r²SCAN+rVV10 run on Na₂Bi₂V₃F₁₇ (P1̄) finished: formation enthalpy = -3.01 eV/atom
HSE06 run on B8Se12S3I6 (P21/m) finished: calculated direct gap Eg^dir = 2.06 eV
r²SCAN+D4 run on As₂Te₁₀Cl₄ (P1) finished: magnetic moment = 0.00 μ_B/atom
r²SCAN with spin-orbit coupling run on TlCuS (P4/nmm) finished: VB-edge spin splitting Δv from r2SCAN = 0.000 meV, valence-band-edge Rashba constant calculated with r²SCAN = 0.00 eV Å, spin splitting at the bottom of the conduction band with the r2SCAN meta-GGA = 0.000 meV, Rashba parameter at the conduction band minimum (r2SCAN) = 0.00 eV Å, valley splitting at the valence band maximum (r2SCAN) = 0.000 meV
HSE06 run on TlSr₂TaO₆ (I4/m) finished: calculated direct gap Eg^dir = 3.86 eV
r2SCAN run on Ti₂Ga₂Al₃Ge (P4̄m2) finished: volume per atom = 15.5 Å³/atom
r²SCAN+rVV10 run on Rb₂Tl₂Al₃F₁₃ (P2/m) finished: volume per atom = 15.7 Å³/atom
HSE06 run on In₂Po₂Te (R3m) finished: calculated direct gap Eg^dir = 0.41 eV
r2SCAN run on CaAlO(BO₃) (Pnma) finished: D_calc = 3.30 g/cm3, atomisation energy per atom = 6.45 eV/atom
r²SCAN+rVV10 run on Ag4I3Br (I4/mmm) finished: formation enthalpy = -0.30 eV/atom
r2SCAN run on HfNbC₂ (R3̄m) finished: formation enthalpy = -0.88 eV/atom
r2SCAN run on CsMgSb (P2₁3) finished: D_calc = 3.86 g/cm3, energy relative to competing phases = 158 meV/atom, atomisation energy per atom = 2.24 eV/atom